First-principles data

Ca2YSbO6 (R-3) by HSE => theoretical E_g (direct) 6.10 eV, theoretical band gap with SOC 5.80 eV, theoretical minimum direct band gap with spin-orbit coupling 6.10 eV
Cs2Na2ZrTe4 (C222, #21) by HSE => theoretical E_g (direct) 2.51 eV, theoretical band gap with SOC 2.47 eV, theoretical minimum direct band gap with spin-orbit coupling 2.47 eV